Computed values

Formula & Space group & Case & Theory & Remark & Result \\
\hline
CoSi$_{2}$(111) (bare, Si-Co-Si termination) & - & Ru atom (in O3Ru; bonded to 3 O, and to Si and 2 Co of the surface) of reacted RuO4 (split into O3Ru (on Co and Si) and O (on Co and Si)), surface coverage 0.91 nm⁻² & r2SCAN on r2SCAN+rVV10 geometries & other products may be lower & ground-state QTAIM charge of Ru 0.38 e; final-state Bader charge of Ru, including the core-hole charge 0.13 e; adsorbate Bader electron gain in the core-hole state (overstates charge transfer) 1.11 \\
monoclinic ZrO$_{2}$(-111) hydroxylated to 4.5 bridged OH groups/nm² & - & Ru atom (bonded to 7 C) of intact adsorbed tricarbonyl(1,3-cyclohexadiene)ruthenium, surface coverage 0.75 nm⁻² & r2SCAN on r2SCAN+rVV10 geometries & - & ground-state QTAIM charge of Ru 0.72 e; final-state Bader charge of Ru, including the core-hole charge 0.34 e; adsorbate Bader electron gain in the core-hole state (overstates charge transfer) 0.08 \\
hexagonal Pd$_{2}$Si & P-62m, No. 189 & vacancy-mediated migration of Ru, on the Pd sublattice, in a pair with one Pd vacancy & DFT (r2SCAN) & - & net Bader charge of the Ru atom in the transition state -0.58 e; transition-state ruthenium magnetic moment 0 μB; relaxation volume at the saddle point -2.2 Å3; closest Ru-Si contact in the saddle-point configuration 2.28 angstrom; closest Ru-Pd contact in the saddle-point configuration 2.79 angstrom \\
Ru(0001), with a quarter layer of O in hcp hollows (2×2) & - & surface Ru atom (bonded to O and 9 Ru, and to Zn of the adsorbate; 1.1 Å below the adsorbate-free surface's top heavy atom; one of 2 alike) beside reacted ZnEt2 (split into C2H5Zn (on Ru) and C2H5 (on Ru)), coverage 0.57 per nm² & r2SCAN on r2SCAN+rVV10 geometries & other products may be lower & ground-state QTAIM charge of Ru 0.13 e; final-state Bader charge of Ru, including the core-hole charge -0.17 e; spread of initial-state Ru 3d5/2 binding-energy shifts over like sites (maximum minus minimum) 0.06 eV \\
cubic NiSi$_{2}$ & Fm-3m, No. 225 & Ru interstitial migration & DFT (r2SCAN) & - & Bader charge of Ru in the lowest-energy configuration -1.36 e; magnetic moment of Ru in the lowest-energy state 0 μB; relaxation volume in the lowest-energy state 9.8 Å3; shortest Ru-Si distance in the lowest-energy state 2.41 angstrom; shortest Ru-Ni distance in the lowest-energy state 2.76 angstrom \\
amorphous TiSi$_{2}$O$_{6}$ with one added Ru atom & - & in the -1 charge state, mean over the most stable site of each cell & DFT (r2SCAN) & a learned potential made the glass & Q$_{B}$(Ru) 0.23 e; M$_{tot}$ 1 μB \\
pristine Ir(111) & - & Ru atom (in O3Ru; bonded to 3 O, and to Ir of the surface) of the adsorbed product of the step RuO4 → RuO3* + O*, surface coverage 0.98 nm⁻² & r2SCAN on r2SCAN+rVV10 geometries & the product may have lower forms & ground-state QTAIM charge of Ru 1.48 e; final-state Bader charge of Ru, including the core-hole charge 1.05 e; adsorbate Bader electron gain in the core-hole state (overstates charge transfer) 1.14 \\
cubic HfC & Fm-3m, No. 225 & vacancy-mediated migration of Ru, on the Hf sublattice, in a pair with one Hf vacancy & DFT (r2SCAN) & - & Bader charge of Ru in the lowest-energy configuration 0.42 e; magnetic moment of Ru in the lowest-energy state 0 μB; relaxation volume in the lowest-energy state -3.7 Å3; shortest Ru-C distance in the lowest-energy state 2.13 angstrom \\